Calculated properties

## GaCr(BO₃)₂ [R3̄]
r2SCAN+U results
me* (DOS): 15 m_0
NC (300 K): 1.5e+21 cm⁻³
spacing of the two lowest conduction bands in the spin channel of the CBM: 0.01 eV
energy distance to the bottom of the conduction band of opposite spin: 0.58 eV
hole effective mass mp*: 3.3 m_0
density-of-states mass md* for holes: 7.9 m_0

## Mg3Nb2O8 [Cmce]
DFT (r2SCAN) results
average QTAIM atomic volume of Mg: 4.6 Å3
average QTAIM atomic volume of Nb: 11.1 Å3
average QTAIM atomic volume of O: 14.9 Å3

## Tl₄TeIF [P2₁/m]
r2SCAN+rVV10 results
calculated band-gap energy: 1.0 eV

## TbS [Fm-3m]
DFT (r2SCAN) results
remark: metallic, and in good metals electrons carry most of the heat
bulk-to-shear modulus ratio: 2.17
P-wave velocity VP: 4.75 km/s
vt: 2.54 km/s
Debye velocity: 2.83 km/s
Debye temperature: 305 K
glass limit of κ_lat: 0.71 W/(m K)